Compound; System; Functional; Remark; Result
F-covered Si(100)-p(2×1) with all dimers doubly occupied (one F per dimer Si); "C atom (in C5H13AlO; bonded to H, O and 2 C) of reacted AlMe2(OiPr) (turned into C5H13AlFO (with F from the slab, on Si)), coverage 0.85 per nm²"; r2SCAN on r2SCAN+rVV10 geometries; "other products may be lower; less sure, as electrons probably drifted into a level that the hole pulls down"; "Bader charge on core-ionised C, counting the hole's positive charge -0.61 e; adsorbate Bader electron gain in the core-hole state (overstates charge transfer) 0.17"
SiH4 adsorbed on Si0.5Ge0.5(100) with OH on the Si and H on the Ge of each dimer, on alternate sides of the row; coverage 0.82 per nm², intact; RPBE-D3//r2SCAN+rVV10; "not checked against measurements; one random arrangement of the alloy"; adsorption energy, defined as E(adsorbate/surface) − E(surface) − E(free adsorbate) -0.24 eV
H3O⁺-assisted hydrolysis of the Hf–N bond of Hf(OH)3-NH2 (a model cluster for the oxidized hafnium nitride surface) in water; 3 further explicit waters, etchant at 1 mol/L, hydrolysis; ωB97M-V/SMD//B3LYP-D4; "this method missed its lab check; the metal has fewer neighbors than in many solids, so may react far more easily than its film; the metal may hold too few waters; ωB97M-V's barriers on metals are below measured ones"; "gas-phase electronic energy term in the Gibbs free energy barrier ΔG‡ at 25 °C 95.5 kJ/mol; implicit-solvent correction to the activation free energy at 25 °C -35.9 kJ/mol; ΔZPE‡ at 25 °C -6.0 kJ/mol; thermal enthalpy component of the free energy barrier at 25 °C 0.5 kJ/mol; −TΔ‡S (25 °C) -1.7 kJ/mol"
AlN(0001) surface terminated by NH2 on three quarters of the top Al and by NH3 on the remaining quarter; reaction NH2* + butanal → N=C4H8* + H2O, 1.00 nm² cell; HSE06-D3(BJ)//r2SCAN+rVV10; "not checked against measurements; other bonds change too; the polar slab has an unscreened field"; "ΔE_rxn (separated reactants → adsorbed products) -0.13 eV; reaction energy between isolated reactants and isolated products 0.14 eV; product desorption energy 0.27 eV"
surface reaction CH3CH2CHC_ads → CH3CHCHC_ads + H_ads on single-crystal Ir(211); -; rev-vdW-DF2; -; "TS C···H distance (bond cleavage) 1.47 angstrom; transition-state imaginary-mode wavenumber with immobile slab atoms, sign dropped 664 cm⁻¹; q_Bader(ads) at the TS -0.21 e; zero-point energy contribution to the forward activation barrier -0.11 eV"
cubic CeO2; Cu interstitial; G₀W₀@r2SCAN + r2SCAN relaxation energies; "a lower state may be missing; less sure for a partly filled d or f shell; r2SCAN misplaces the host's 4f levels; the host's gap may be too narrow; not converged with the cell's size; not checked against measurements"; "(3+/2+) level relative to the valence band maximum 0.59 eV; (2+/+) level relative to the valence band maximum 1.36 eV"
the gas-phase reaction WOCl4 + HF → WOFCl3 + HCl; -; PBE0-D3(BJ); -; "absolute value of the TS imaginary frequency 410 cm⁻¹; F···H separation in the TS structure for the bond undergoing scission 1.126 angstrom; W···Cl separation in the TS structure for the bond undergoing scission 2.672 angstrom; internuclear distance of the partially formed Cl-H bond in the activated complex 1.582 angstrom; internuclear distance of the partially formed W-F bond in the activated complex 2.116 angstrom"
amorphous mixed oxide of indium, gallium and zinc in the atomic proportions 2:3:1; "O atom (bonded to 3 Ga and 1 Zn; 3.66 Å from the defect) at interstitial H (charge -1; as a hydroxyl; nearest metals Zn at 2.5 Å, Ga at 2.6 Å, In at 2.8 Å, In at 2.9 Å and In at 3.0 Å)"; DFT-r2SCAN; "not checked against measurements; a learned potential made the glass; metals trap two of the electrons, and in HSE06 such forms are almost never as stable as charge +1; includes a lasting rearrangement of the glass; without the cell's charged background, about 0.2 eV higher per unit of positive charge; with the core hole its sign may differ"; "initial-state O 1s core-level binding energy shift relative to the O average in the defect-free film 0.20 eV; O 1s binding energy shift without final-state effects, relative to the same atom in the absence of the defect 0.04 eV"
amorphous mixed oxide of indium, gallium and zinc in the atomic proportions 5:1:6; "O atom (neighbours Zn at 2.00 Å (which has 5 O), Zn at 2.00 Å (4 O), Zn at 2.07 Å (4 O), In at 2.12 Å (3 O); 4.07 Å from the defect) at an O vacancy holding one H (charge 0; as H on metal; the missing O was bonded to 2 In and 2 Zn; nearest metals Zn at 1.9 Å, Zn at 2.1 Å, In at 2.1 Å, In at 2.3 Å and In at 3.7 Å)"; LAK on r2SCAN geometries; "not checked against measurements; a learned potential made the glass; this form is never the stable one in HSE06"; "isotropic ¹⁷O hyperfine constant a_iso -22.1 MHz; oxygen-17 principal hyperfine parameter A of smallest magnitude -9.1 MHz; intermediate-magnitude principal value of the ¹⁷O hyperfine tensor -9.3 MHz; largest-magnitude principal value of the ¹⁷O hyperfine tensor -47.7 MHz"
Cl on O's site in amorphous InGaZnO4 (cooled at 3 K/ps); charge -1, as a chloride ion, with two electrons trapped near it, with Cl bonded to In at 2.50 Å, Zn at 2.55 Å, In at 2.60 Å, In at 2.77 Å; DFT-r2SCAN; "a learned potential made the glass; in a larger cell the conduction band may take its electrons"; "wavenumber of the highest harmonic normal mode of the defect in a frozen host 286 cm⁻¹; Bader charge on that Cl atom -0.63 e"
O vacancy in amorphous In–Ga–O with a cation ratio In:Ga of 3:1; mean over O sites bonded to 4 In; DFT-r2SCAN; "a learned potential made the glass; not checked against measurements"; relative site energy versus the average O site (q = +2) -0.01 eV
the reaction Ru(acac)2(CO)* → Ru(acac)2* + CO* on Ru(10-15); acac: acetylacetonate; r2SCAN+rVV10//rev-vdW-DF2; the same calculation in rev-vdW-DF2 missed its lab check; activation barrier relative to the adsorbed reactant 0.01 eV